crystal & system & method & remark & result \\
\hline
the reaction Cu(Me-amd)* + H* → Cu* + HMe-amd* on Al-terminated θ-CuAl2(001) precovered with 16.4 H per nm² & 1.46 nm² cell, HMe-amd: N,N'-dimethylacetamidine, Me-amd: N,N'-dimethylacetamidinate & harmonic transition-state theory on r2SCAN+rVV10//rev-vdW-DF2 & the same calculation in rev-vdW-DF2 missed its lab check on clean surfaces' barriers; the surface itself rearranges; the layer rearranges into a higher form than its reference, and a lower one may exist; an adsorbed state may be short-lived; it may split as it lands; the barrier may be too high, as the path starts above the reactants' lowest state; the search may have missed a lower arrangement of the layer; may include a further rebuilding of the surface; a lower path, on which other bonds change too, may exist; the barrier may be too low, as DFT didn't follow the whole path; DFT didn't follow the whole path; may be too fast, as any rise to the separated fragments isn't counted & log10 of the forward rate constant in s⁻¹ (200 °C, per site at unit coverages) -11.2; log10 of the forward rate constant in s⁻¹ (300 °C, per site at unit coverages) -6.9; log10 of the forward rate constant in s⁻¹ (400 °C, per site at unit coverages) -3.9 \\
(101) surface of α-cristobalite SiO₂ with a single-silanol density of 4.9 nm⁻² & surface O atom (bonded to H and Si, and to Y of the adsorbate; donating an H bond to O; level with the adsorbate-free surface's top heavy atom) beside the adsorbed product of the step O-Y(MeCp)2* + O3 → O-Y(MeCp)(MeCpO3)* (earlier: Y(MeCp)3 binds at O-H and loses MeCp as MeCpH), adsorption density 0.61 nm⁻² & r2SCAN on r2SCAN+rVV10 geometries & the product may have lower forms & Bader charge of O (ground state) -1.48 e; Bader charge of O (with the core hole, counting its charge) -1.05 e \\